crystal & space group & functional & computed band gap [eV] & measured \\
\hline
HgS & I$\bar{4}$3m & DFT-HSE06 & 1.1 & HgS (α (trigonal)): band gap = 2.0 eV \\
Cu$_2$S & Pnma & DFT-r2SCAN & 0.1 & Cu2S (P21/c): band gap = 1.2 eV (indirect) \\
F$_6$ScU & Fm$\bar{3}$m & DFT-HSE06 & 2.5 & - \\
Ba$_2$CaF$_{12}$Ni$_3$ & R$\bar{3}$m & r2SCAN+U & 4.9 & - \\
Li3NiCo2O6 & C2/m & DFT-HSE06 & 1.7 & - \\
Na2Mg2(C2O4)3·2H2O & P21/c & DFT-HSE06 & 5.5 & - \\
BiC$_2$Sc$_4$Si & P$\bar{6}$m2 & DFT-r2SCAN & 0.0 & - \\
Cu$_2$FeO$_4$Sc & P$\bar{3}$m1 & DFT-HSE06 & 2.0 & - \\
AlGe$_3$Y$_4$ & Pmm2 & DFT-r2SCAN & 0.0 & - \\
CuNa$_4$O$_3$ & Cc & DFT-r2SCAN & 1.1 & - \\
Ga$_4$La$_2$Pt$_3$Ru & P$\bar{4}$m2 & DFT-r2SCAN & 0.0 & - \\
CeGdCl₃ & C2/m, #12 & DFT-HSE06 & 1.0 & - \\